## InGaZnO$_4$ (amorphous), O atom (neighbours Ga at 1.80 Å (which has 4 O), Zn at 1.91 Å (4 O), In at 2.18 Å (5 O)), defect-free, melt-quenched sample 1, broadened by 1 eV, energy scale aligned to the experimental peak of ZnO
r²SCAN with half a core hole results
remark: not checked against measurements; a learned potential made the glass
peak cross-section of the O K-edge absorption (1st of 2 peaks): 1.02 Mb
peak cross-section of the O K-edge absorption (2nd of 2 peaks): 0.48 Mb